Computed values

Q: What does DFT (r2SCAN) give for a neutral P-site vacancy (V(P)) (site 2 of 3) in monoclinic Ga6P3As2Sb (Pm) (24-atom cell, from the pure elements)?
A: The defect formation enthalpy ΔHf is 3.32 eV.

Q: What does hybrid DFT (HSE06) give for C substituting for N (next to 4 Ti and 2 Zr) in ZrTi2MoN2 (P2/m) (1 in 8)?
A: The energy of substitution is 1.99 eV.

Q: What does optB88-vdW give for a neutral Rh-site vacancy (V(Rh)) in rhombohedral ZnRh3Sr2 (R-3m) (24-atom cell, from the pure elements) (remark: doubtful: it includes the strain energy of another functional's geometry)?
A: The defect formation enthalpy ΔHf is 1.15 eV.

Q: What does DFT (r2SCAN) give for Sc at the Hf position (Sc(Hf)) (site 1 of 2) in rhombohedral Zr2Hf4C5 (R-3m) (1 in 12)?
A: The a-axis length is 3.605 Å, the c-axis lattice parameter is 43.09 Å, the ⟨d⟩ from the doped site to its 4 NNs is 2.214 Å and the change in cell volume per atom is 0.010 %.

Task: estimate the DFT (r2SCAN) result for a neutral In-site vacancy (V(In)) (site 4 of 5) in trigonal In5AgNi2Pd2 (P3m1) (30-atom cell).
Answer: near-Fermi-level density of states (DOS, window half-width ≈ 0.4 eV) 0.435 states/eV per atom

Task: estimate the DFT (r2SCAN) result for W substituting for Zr in ZrNi2Al5 (I4/mmm) (1 in 5).
Answer: near-Fermi-level density of states (DOS, window half-width ≈ 0.4 eV) 0.276 states/eV per atom

Q: What does EAM (force field) give for tetragonal AuCo2Zr2 (P4/mbm) (remark: doubtful: it relaxed to a cell whose proportions differ from the given one's by over 8%)?
A: The average volume per atom is 17.1 Å^3/atom.

Q: What does SCAN give for PdPt3Te5Se3 (R3)?
A: The computed band gap Eg is 0.00 eV.

Q: What does DFT (LDA) give for a neutral C-site vacancy (V(C)) (site 4 of 5) in triclinic MgC5P2H16O9Cl2 (P-1) (70-atom cell)?
A: The computed widest DOS gap near the Fermi level EF is 4.618 eV and the computed highest occupied to lowest unoccupied eigenvalue gap is 4.618 eV.

Task: estimate the DFT (LDA) result for a (11-20) slab of CoCuK2H6 (about 11 Å thick (on the ordered crystal's own axes), with Cl for the outermost H).
Answer: E_vac − E_CBM 4.87 eV

Task: estimate the PBEsol+SOC result for trigonal PbAlLaGe (P3m1).
Answer: near-Fermi-level density of states (DOS, window half-width ≈ 0.4 eV) 0.480 states/eV per atom

Q: What does PET-OMat-S+D3(BJ) (machine-learned potential) give for a free-standing 2D crystal of triclinic V2CuF12 (P-1) (1 layer)?
A: The energy of cleavage is 0.21 J/m^2.

Q: What does TM give for orthorhombic ZnMg2SSe2(100) (Cmc21) (18.5 Å film) (remark: doubtful: it includes the strain energy of another functional's geometry)?
A: The E_surf is 0.56 J/m^2.

Q: What does hybrid DFT (HSE06) give for Ni substituting for Rh in Mg2NbRh4In (P4/mmm) (1 in 16) (remark: doubtful: it includes the strain energy of another functional's geometry)?
A: The energy of substitution is 1.43 eV.

Task: estimate the HSE12+SOC result for a (101) slab of Zn3HfMg2 (about 12 Å thick ({310} on the underlying cubic axes), with Li for the outermost Mg).
Answer: work function 3.65 eV

Task: estimate the HISS result for a (10-10) slab of HfNbCSn (about 8 Å thick, with Pb for the outermost Sn).
Answer: near-Fermi-level density of states (DOS, window half-width ≈ 0.2 eV) 0.491 states/eV per atom

Task: estimate the PET-OMat-S (machine-learned potential) result for a neutral Nb-site vacancy (V(Nb)) (site 2 of 7) in orthorhombic Nb13Ta3 (Amm2) (32-atom cell, Ta-rich).
Answer: defect formation enthalpy ΔHf 2.64 eV

Q: What does DD-r2SCANH give for NaLi2InF6 (R3)?
A: The computed widest DOS gap near the Fermi level EF is 11.45 eV and the computed highest occupied to lowest unoccupied eigenvalue gap is 11.45 eV.

Task: estimate the DFT (PBEsol) result for a neutral O interstitial (O(i)) in tetragonal CuPt2W (P4/mmm) (32-atom cell, from the pure elements).
Answer: defect formation enthalpy ΔHf 1.60 eV

Q: What does DFT (r2SCAN) give for C substituting for N in Ca2Fe2Ge2N (C2/m) (1 in 4)?
A: The near-Fermi-level density of states (DOS, window half-width ≈ 0.4 eV) is 0.441 states/eV per atom.

Q: What does MGGAC give for the (0001) surface of Sc4Pd2Ag (R-3m) (14.8 Å film)?
A: The near-Fermi-level density of states (DOS, window half-width ≈ 0.2 eV) is 0.874 states/eV per atom.

Task: estimate the hybrid DFT (HSE06) result for the (100) surface of HfV2P (Cmcm) (6.7 Å film).
Answer: near-Fermi-level density of states (DOS, window half-width ≈ 0.2 eV) 0.625 states/eV per atom

Task: estimate the DFT (r2SCAN) result for orthorhombic ZnHg4Se2Te3(100) (Imm2) (8.9 Å film).
Answer: E_vac − E_CBM 4.44 eV

Q: What does r2SCAN+D3(BJ)-ATM give for tetragonal BaGeAs2(110) (I-42d) (10.5 Å film)?
A: The E_surf is 0.54 J/m^2.